Simulation summary

Q: What does r2SCAN+rVV10 give for InMe3 adsorbed on bare tetragonal SrTiO3(001), TiO2-ended (coverage 0.83 per nm², reacted: split into InCH3 (on O) and 2 × CH3 (on Ti), 2 In-C bonds opened) (remark: the real surface's reconstruction is left out)?
A: The d_min(In_ads-O_surf) is 2.17 Å and the d_min(C_ads-Ti_surf) is 2.12 Å.